Simulation summary

At the HSE level, IO2F (space group P212121) shows an ε_∞ of 3.88, an index of refraction of 1.97, a birefringence Δn of 0.189, a below-gap reflectance of 0.107 and a clamped-ion polarisability of 6.64 Å³ per formula unit. According to r²SCAN, Na2HPO4·H2O (space group P-1) (at 300 K) has a median free path of the heat carriers of 8.2 nm, a median group speed of heat-conducting phonon modes of 2.7 km s⁻¹ and a median lifetime of the phonons responsible for heat conduction of 2.7 ps.